First-principles data

With HSE06 on r2SCAN+rVV10 geometries, we obtain for Zn-Mo co-doped m-ZrO2 (P21/c), 6.25 cat% Zn and 6.25 cat% Mo (stress-free, one quasi-random Zr28Zn2Mo2O64 cell) (remark: not checked against measurements) a calculated Eg (counting any defect levels) of 3.21 eV.